Task: estimate the DFT (r2SCAN) result for a neutral Ni vacancy in K2NiBr5 in I4mm (32-atom cell).
Answer: calculated gap between filled and empty levels 0.000 eV

Q: What does hybrid DFT (HSE06) give for SrTi2Nb2O6 in Cmmm?
A: The calculated gap between filled and empty levels is 0.154 eV.

Q: What does DFT (PBEsol) give for CdHg$_{4}$Zn$_{3}$S$_{8}$ in P3m1, no. 156?
A: The calculated gap between filled and empty levels is 0.102 eV.

Task: estimate the hybrid DFT (HSE06) result for the point defect V$_{\mathrm{P}}^{0}$ (site 4 of 4) in GaAl$_{7}$P$_{4}$As$_{4}$ in P1, no. 1 (simulation box of 32 atoms).
Answer: calculated gap between filled and empty levels 0.000 eV

Q: What does PBE0 give for Fe substituting for Ni in La2NiRuO6 in P21/c (1 in 4) (remark: doubtful: the k-mesh, or the interpolation on it, may be too coarse)?
A: The calculated gap between filled and empty levels is 0.399 eV.

Q: What does hybrid DFT (HSE06) give for the point defect Mn$_{\mathrm{Si}}$ in wurtz-stannite Cu$_{2}$HgSiS$_{4}$ (on 1 of 4 sublattice sites) (remark: doubtful: the run may have ended in a false, metastable or unconverged electronic or spin state)?
A: The calculated gap between filled and empty levels is 0.000 eV, the net spin moment of the cell is 3 μB and the largest spin moment on one atom is 4.022 μB.

Task: estimate the hybrid DFT (HSE06) result for the point defect F$_{\mathrm{O}}$ (1-fold site) in SrCaS$_{2}$O$_{8}$ in P-3m1, no. 164 (on 1 of 24 sublattice sites).
Answer: calculated gap between filled and empty levels 2.859 eV, net spin moment of the cell 1 μB and largest spin moment on one atom 0.232 μB

Q: What does DD-RSH-CAM give for the point defect Li$_{\mathrm{i}}^{0}$ in Sc$_{2}$Br$_{2}$Cl in C2/m, no. 12 (simulation box of 30 atoms)?
A: The calculated gap between filled and empty levels is 0.000 eV.